DFT results

Formula & Symmetry & Functional & Result & expt. \\
\hline
V$_2$W$_3$Cr$_2$ & #166 & r2SCAN meta-GGA & ρ × λ (worst axis) 13.7 ×10⁻¹⁶ Ω m²; spin polarisation of the current 25 % & - \\
CdNpBr$_6$ & #12 & r2SCAN+rVV10 & CB effective mass m$_n$* within the layers 15 mₑ; electron DOS mass m$_{de}$ 11 mₑ; effective density of states in the conduction band at 300 K 9.1e+20 per cm³; ΔE to next CB (same spin) 0.00 eV; effective mass of a hole (m*$_h$) 9.1 mₑ; hole effective mass parallel to the layers 8.5 mₑ & - \\
L12 Fe3Ga & Pm-3m & r2SCAN meta-GGA & DOS(E$_F$) 0.39 per eV per atom & - \\
K$_2$GdP$_2$S$_7$ & #5 & r2SCAN+rVV10 & magnetization M 0.58 μB/atom & - \\
BaSrPdO$_3$ & #44 & r2SCAN meta-GGA & elastic tensor component C$_{11}$ 139 GPa; elastic tensor component C$_{12}$ 53.9 GPa; elastic tensor component C$_{13}$ 60.0 GPa; elastic tensor component C$_{22}$ 250 GPa; elastic tensor component C$_{23}$ 56.1 GPa; elastic tensor component C$_{33}$ 219 GPa & - \\
RbScSn$_2$F$_8$ & #2 & r2SCAN meta-GGA & mean atomic volume 17.5 Å³/atom & - \\
Rb$_3$PtH$_5$ & #127 & r2SCAN meta-GGA & formation enthalpy -0.43 eV per atom & - \\
Li$_3$In$_3$RhO$_8$ & #166 & r2SCAN meta-GGA & formation enthalpy -1.71 eV per atom & - \\
Sc$_4$Pd$_3$Ag & #123 & r2SCAN meta-GGA & partial DOS of Sc 3d states at E$_F$ per eV and Sc atom 0.75; partial DOS of Pd 4d states at E$_F$ per eV and Pd atom 0.19; partial DOS of Ag 4d states at E$_F$ per eV and Ag atom 0.078 & - \\
NaMn$_3$V$_4$O$_{12}$ & #12 & r2SCAN+U & CIE 1976 lightness 44; CIELAB red-green coordinate a* 13; b* -7; chroma in the CIE L*a*b* colour space 15 & - \\
Zn$_2$TiO$_4$ (zinc orthotitanate) & #227 & HSE06 hybrid DFT & theoretical E$_{gap}$ 5.16 eV & optical gap 3.44 eV (cubic inverse spinel, direct Tauc plot, phase assigned within multiphase powder, diffuse reflectance Tauc plot) \\
Zn$_3$(PO$_4$)$_2$ (zinc phosphate) & #14 & r2SCAN meta-GGA & band gap pressure coefficient 43.5 meV/GPa; theoretical band-gap deformation potential dE_g/d ln V -3.68 eV; theoretical direct-gap volume deformation potential a$_V$ -5.73 eV; bulk modulus B 84.7 GPa & - \\